DFT results

PBE+U gives BaCr4O9 [P-6c2] a unit-cell edge length a of 6.923 Å and a lattice constant c of 10.40 Å.